Calculated properties

SeTaTe (P3m1, #156) / r2SCAN+SOC (remark: doubtful: it includes the strain energy of another functional's geometry) / formation enthalpy -0.6 eV per atom
(100)-oriented PbSe₂Sn surface (P4/nmm, #129), slab thickness = 8.7 Å / rev-vdW-DF2 / EA 3.8 eV